Simulation summary

According to DFT (r2SCAN), Si: silicon with 1 As and 1 B added, and 1 Si removed, in charge state −1, structure e645d1 has an E_rel (start = 0) of -1.03 eV.